Within r2SCAN, MnAu3Sn4 (space group P3m1) is found to have a D_calc of 10.03 g/cc, an E_compound − E_competing phases of 47 meV atom⁻¹, an energy of cohesion of 3.43 eV atom⁻¹ and a density of states at the Fermi level of 0.36 per eV per atom.

Measurements on GeO2 (tetragonal, P42/mnm) find a density of 6.239 g/cm³ (298 K). Within PBEsol, α-PbO2-type germanium dioxide (space group Pbcn) is found to have a D_calc of 6.27 g/cc and an E_compound − E_competing phases of 33 meV atom⁻¹.

TaNb2N3 (space group P-62m) was studied in r2SCAN, where its D_calc equals 9.88 g/cc, its E_compound − E_competing phases equals 8 meV atom⁻¹, its energy of cohesion equals 7.21 eV atom⁻¹ and its density of states at the Fermi level equals 0.09 per eV per atom.

As measured, Cu2ZnSiSe4 (orthorhombic, Pmn21) has a density of 5.25 g/cm³ (calculated from lattice parameters). Cu2ZnSiSe4 (space group I-4) was studied in PBEsol, where its D_calc equals 5.37 g/cc and its E_compound − E_competing phases equals 0 meV atom⁻¹.

silver beryllium gold oxide (AgBeAuO4) (space group Cmme) was studied in r²SCAN+rVV10, where its D_calc equals 7.51 g/cc, its E_compound − E_competing phases equals 68 meV atom⁻¹ and its energy of cohesion equals 4.12 eV atom⁻¹.

Within r2SCAN, palladium selenide (Pd3Se) (space group Cmcm) is found to have a D_calc of 9.89 g/cc, an E_compound − E_competing phases of 21 meV atom⁻¹ and a density of states at the Fermi level of 0.26 per eV per atom.

KBa6TiRu4O18 (space group P-3m1) was studied in r²SCAN+rVV10, where its D_calc equals 6.11 g/cc, its E_compound − E_competing phases equals 6 meV atom⁻¹, its energy of cohesion equals 5.60 eV atom⁻¹ and its density of states at the Fermi level equals 0.12 per eV per atom.

indium tin bromide (InSnBr4) (space group C2/m) was studied in r2SCAN, where its D_calc equals 4.25 g/cc, its E_compound − E_competing phases equals 65 meV atom⁻¹ and its energy of cohesion equals 2.66 eV atom⁻¹.

scandium zirconium tungsten nitride (Sc5Zr2WN8) (space group C2/m) was studied in PBEsol, where its D_calc equals 6.62 g/cc, its E_compound − E_competing phases equals 25 meV atom⁻¹ and its density of states at the Fermi level equals 0.26 per eV per atom.

YGeTe3 (space group P21/c) was studied in r2SCAN, where its D_calc equals 5.68 g/cc, its E_compound − E_competing phases equals 67 meV atom⁻¹ and its energy of cohesion equals 3.79 eV atom⁻¹.

cesium potassium aluminum silicide (CsKAl2Si2) (space group P4mm) was studied in r2SCAN, where its D_calc equals 2.76 g/cc, its E_compound − E_competing phases equals 8 meV atom⁻¹, its energy of cohesion equals 3.14 eV atom⁻¹ and its density of states at the Fermi level equals 0.16 per eV per atom.

Within r²SCAN+rVV10, GdCuHg6Cd8Te8Se8 (space group Pm) is found to have a D_calc of 6.59 g/cc, an E_compound − E_competing phases of 88 meV atom⁻¹ and an energy of cohesion of 2.52 eV atom⁻¹.

Nb4Al4Si2C9 (space group P-3m1) was studied in PBEsol, where its D_calc equals 5.12 g/cc, its E_compound − E_competing phases equals 63 meV atom⁻¹ and its density of states at the Fermi level equals 0.16 per eV per atom.

Re23OsAl24Si24H (space group P1) (no spin) was studied in r2SCAN, where its D_calc equals 9.86 g/cc and its energy of cohesion equals 5.72 eV atom⁻¹.

sodium molybdenum oxide (NaMoO3) (space group Pnma) was studied in r2SCAN, where its D_calc equals 4.90 g/cc, its E_compound − E_competing phases equals 6 meV atom⁻¹, its energy of cohesion equals 5.24 eV atom⁻¹ and its density of states at the Fermi level equals 0.23 per eV per atom.

CdZnGe2P4 (space group I-4) was studied in r2SCAN, where its D_calc equals 4.38 g/cc, its E_compound − E_competing phases equals 12 meV atom⁻¹ and its energy of cohesion equals 3.20 eV atom⁻¹.

Within r²SCAN+rVV10, Rb2Pt2In intermetallic (space group Immm) is found to have a D_calc of 8.08 g/cc, an E_compound − E_competing phases of 64 meV atom⁻¹, an energy of cohesion of 3.56 eV atom⁻¹ and a density of states at the Fermi level of 0.29 per eV per atom.

mercury platinum telluride (HgPt4Te3) (space group R-3m) was studied in r2SCAN, where its D_calc equals 12.19 g/cc, its energy of cohesion equals 3.98 eV atom⁻¹ and its density of states at the Fermi level equals 0.47 per eV per atom.

Within r2SCAN, ruthenium rhenium oxide (Ru2Re3O12) (space group Cmm2) is found to have a D_calc of 8.58 g/cc, an E_compound − E_competing phases of 90 meV atom⁻¹, an energy of cohesion of 5.55 eV atom⁻¹ and a density of states at the Fermi level of 0.14 per eV per atom.

gallium aluminum telluride (GaAlTe3) (space group Cc) was studied in r²SCAN+rVV10, where its D_calc equals 5.04 g/cc, its E_compound − E_competing phases equals 3 meV atom⁻¹ and its energy of cohesion equals 3.29 eV atom⁻¹.

Ba2CdZrO5 (space group Ima2) was studied in r2SCAN, where its D_calc equals 6.09 g/cc, its E_compound − E_competing phases equals 51 meV atom⁻¹ and its energy of cohesion equals 5.64 eV atom⁻¹.

Within r2SCAN, NaLa2Y11N13 (space group P4/mmm) is found to have a D_calc of 5.52 g/cc, an E_compound − E_competing phases of 39 meV atom⁻¹, an energy of cohesion of 6.10 eV atom⁻¹ and a density of states at the Fermi level of 0.05 per eV per atom.

Within r2SCAN, SrCaAlTaO6 (space group I-4) is found to have a D_calc of 6.25 g/cc, an E_compound − E_competing phases of 17 meV atom⁻¹ and an energy of cohesion of 6.60 eV atom⁻¹.

Within r²SCAN0, OsSi23O48 (space group C2/m) is found to have a D_calc of 4.77 g/cc and an E_compound − E_competing phases of 146 meV atom⁻¹.

potassium hafnium niobium nitride (KHf4Nb2N9) (space group C2) was studied in revTPSS, where its D_calc equals 7.05 g/cc.

MgPdBi intermetallic (space group P63/mmc) was studied in r²SCAN+rVV10, where its D_calc equals 9.06 g/cc, its E_compound − E_competing phases equals 221 meV atom⁻¹, its energy of cohesion equals 3.20 eV atom⁻¹ and its density of states at the Fermi level equals 0.37 per eV per atom.

Within r2SCAN, titanium tungsten carbide (Ti3W4C7) (space group P63/mmc) is found to have a D_calc of 11.18 g/cc, an E_compound − E_competing phases of 17 meV atom⁻¹, an energy of cohesion of 7.62 eV atom⁻¹ and a density of states at the Fermi level of 0.06 per eV per atom.

Within r2SCAN, NaNbN2 (space group P2/c) is found to have a D_calc of 4.92 g/cc, an E_compound − E_competing phases of -147 meV atom⁻¹ and an energy of cohesion of 5.27 eV atom⁻¹.

Within r2SCAN, Li7Ba6Cu3MgGe4Si2S24 (space group P2) is found to have a D_calc of 3.43 g/cc, an E_compound − E_competing phases of 27 meV atom⁻¹ and an energy of cohesion of 4.17 eV atom⁻¹.

Within r2SCAN, Zr5Ge4 (space group Pnma) is found to have a D_calc of 7.11 g/cc, an energy of cohesion of 5.81 eV atom⁻¹ and a density of states at the Fermi level of 0.403 per eV per atom.

potassium strontium vanadium oxide (KSr2VO5) (space group I4/mcm) was studied in PBEsol, where its D_calc equals 4.20 g/cc and its E_compound − E_competing phases equals 90 meV atom⁻¹.

Within r2SCAN, RbSr2La2BiCu3O10 (space group P-1) is found to have a D_calc of 6.33 g/cc, an E_compound − E_competing phases of 27 meV atom⁻¹ and an energy of cohesion of 5.03 eV atom⁻¹.